- gas-phase dissociative ionization e⁻ + BCl2(Me-amd) → BCl2⁺ + Me-amd + 2 e⁻, Me-amd: N,N'-dimethylacetamidinato: r2SCAN-D4//ωB97X-D3(BJ) (remark: not checked against measurements) thermochemical threshold energy at 0 K 12.41 eV
- dissociative attachment process e + HN3 → H + NNN⁻ in the gas phase, parent molecule: hydrazoic acid: PBE0-D3(BJ)//ωB97X-D3(BJ) (remark: not checked against measurements) thermochemical threshold energy at 0 K 1.17 eV